DFT results

We ran r2SCAN on a complex of P substituting for N and interstitial F in GaN (total spin moment of 0 μB in the +3 charge state and 1 μB in the +2 charge state, with a metastable structure in the +3 charge state) (remark: it has rearranged away from the named sites; one charge is never the lowest (negative U); one charge would lose its carrier to a band; such values missed their lab check) and found that its relaxation energy (charge +3, from the geometry of charge +2) is 0.46 eV, its Huang Rhys factor (charge +3, from the geometry of charge +2) is 16, its effective phonon energy (charge +3, along the +3/+2 configuration coordinate) is 22 meV, its relaxation energy (charge +2, from the geometry of charge +3) is 0.62 eV, its Huang Rhys factor (charge +2, from the geometry of charge +3) is 19 and its effective phonon energy (charge +2, along the +3/+2 configuration coordinate) is 28 meV. When CO(ad) → C(ad) + O(ad) on Ir(111) (CO precoverage: 7.8 nm⁻²) (simulation cell of 1.03 nm² in the surface plane) is calculated with r²SCAN+rVV10//rev-vdW-DF2 (remark: the same calculation in rev-vdW-DF2 missed its lab check on clean surfaces' barriers; the layer rearranges into a higher form than its reference, and a lower one may exist), the activation barrier from the adsorbed reactant is 3.45 eV, the reverse activation barrier from the separately adsorbed products is 2.09 eV, the energy of the transition state relative to the gas-phase reactant is 1.56 eV and the energy of the transition state less that on the clean surface, both relative to the gas is 0.74 eV. We ran r2SCAN on interstitially incorporated Rh in amorphous Si4O5N2 (q = 0 e, averaged over the simulation cells) (remark: not checked against measurements; a learned potential made the glass) and found that its barrier to migrate 10 Å from its lowest site is 2.71 eV. We ran rev-vdW-DF2 on an ordered monolayer of the sulfonic acid C18H38O3S (R-SO3H → RSO3* + H*, R = octadecyl, H* on a surface anion) on clean rutile GeO2(110) slab (areal density 2.8 nm⁻², 1-molecule supercell) (remark: this kind of calculation missed its lab check; sensitive to the slab's thickness; such changes were mostly too negative) and found that its change in work function on coating (the step in the vacuum level, with no band bending) is -1.91 eV. When the reaction OH* + phenol → OPh* + H2O (surface group's replacement) on hydroxylated hexagonal La2O3(0001), with 10.0 OH per nm² (1.20 nm² cell) is calculated with ωB97M-V//r²SCAN+rVV10 (remark: not checked against measurements; a barrierless path may exist; a higher saddle may lie on the way; the product isn't quite the equation's; the saddle covers only a later part of the step), the activation barrier (largest rise from a minimum to a saddle) is 0.06 eV, the transition-state energy (relative to the separated reactants) is -1.01 eV and the overall barrier (largest rise from any state to a later one, desorption included) is 0.57 eV. We ran LAK on r²SCAN geometries on an O atom (neighbours Ga at 1.85 Å (which has 4 O), Ga at 1.87 Å (4 O), Zn at 1.92 Å (3 O); 2.66 Å from the defect) at an O vacancy holding one H (charge +1; as H on metal; the missing O was bonded to 2 In, 1 Ga and 1 Zn; nearest metals Zn at 2.0 Å, In at 2.2 Å, In at 2.3 Å, Ga at 2.5 Å and In at 3.3 Å) in amorphous phase of In-Ga-Zn-O with 1:2:1 cation stoichiometry (remark: such values missed their lab check; a learned potential made the glass) and found that its quadrupole coupling C_Q of ¹⁷O is 4.21 MHz and its field-gradient asymmetry η is 0.83. When the removal of one surface atom as GeBr(g) on Br/Si0.5Ge0.5(100)-p(2×2) (buckled dimers) at 9.8 Br nm⁻², from the clean surface (lateral cell area of 1.23 nm²) is calculated with RPBE//r²SCAN+rVV10 (remark: not checked against measurements; a rebuilt layer, which a real surface needn't reach; an upper bound; one random arrangement of the alloy), the removal energy (at the easiest site found, with any ligands taken from the surface) is 3.00 eV. We ran PBEsol on SrTiO3 in the perovskite structure with 2 Ca and 2 Zr substituting for Sr and Ti, respectively, per 8 f.u. (one quasirandom arrangement, vanishing stress tensor, sp. gr. P1, pseudocubic directions labeled so that a ≤ b ≤ c) (remark: not checked against measurements; the perovskite cell's tilts and polarity may come from its cation order) and found that its largest deviation of a cell angle from 90° is 0.1 degrees.